Calculated properties

| Crystal | Case | Method | Remark | Result |
|---|---|---|---|---|
| solution-phase SiH(SiH3)2-Br (in H2O) | before any attack on the bond shown by the dash | ωB97M-V/SMD//B3LYP-D4 | - | WBI(Si–Br_leaving) 0.87; IAO atomic charge at the Si centre 0.34 e; IAO charge q(Br) of the leaving atom -0.33 e; HOMO level -9.566 eV; lowest virtual orbital energy εL (possibly a diffuse state) 0.530 eV |
| the reaction N2H4* → NH2NH* + H* on Mo(110) | - | harmonic transition-state theory on r²SCAN+rVV10//rev-vdW-DF2 | the same calculation in rev-vdW-DF2 missed its lab check on barriers | log10 kf(200 °C) in s⁻¹ 8.1; log10 kf(300 °C) in s⁻¹ 8.9; log10 kf(400 °C) in s⁻¹ 9.5; log10 of the site-normalized backward rate constant in s⁻¹ at unit coverages, 300 °C -3.5; log10 of the probability of reaction per surface impingement from the gas at 300 °C 0.0 |
| β-Si3N4(0001) with Si-H and NH surface densities of 6.0 and 6.0 nm⁻² | reaction Si-H* + HfCl4 → Si-Cl* + HfHCl3, 1.50 nm² cell, gas at 10 Pa | transition-state theory on optB88-vdW//r²SCAN+rVV10 | r2SCAN+rVV10 missed its lab check on sticking probabilities | log10 of the net rate per site in s⁻¹ at 150 °C, ignoring competing reactions -12.9; log10 of the net rate per site in s⁻¹ at 250 °C, ignoring competing reactions -10.7; log10 of the net rate per site in s⁻¹ at 350 °C, ignoring competing reactions -9.1; log10 of the net rate per site in s⁻¹ at 450 °C, ignoring competing reactions -8.0 |
| surface reaction Sc(C2H4)Cl2_ads → ScCl2_ads + C2H4_ads at the Al/Sc-terminated (111) surface of Al3Sc | - | rev-vdW-DF2 | this method missed its lab check | Ea from the adsorbed reactant 0.40 eV |